* Fe₃AsO₄F₃ in R3, no. 146: PBE+U net magnetization 0.00 Bohr magnetons per atom
* Cr₂WMoN₄ in Pmm2, no. 25, biaxially strained by +0.75% in the (001) plane: r²SCAN net magnetization 0.46 Bohr magnetons per atom
* MnFeTe₂, 2D form, in-plane uniaxial ε = -1%, ⊥ shortest lattice translation: GGA-PBE net magnetization 0.94 Bohr magnetons per atom
* L21 Ni₂MnGe: MS2 net magnetization 1.04 Bohr magnetons per atom
* Cs₂MnVF₈ in P2/c, no. 13: r²SCAN net magnetization 0.50 Bohr magnetons per atom
* MgCoAu in Amm2, no. 38, pressure: 5 GPa: AM05 net magnetization 0.46 Bohr magnetons per atom
* IrRhCo₈ in P3m1, no. 156, biaxially strained by -1.5% in the (0001) plane: GGA-PBE net magnetization 1.40 Bohr magnetons per atom
* VSn₄S₉Se in P3m1, no. 156, biaxially strained by -2.4% in the (0001) plane: DFT-LDA net magnetization 0.07 Bohr magnetons per atom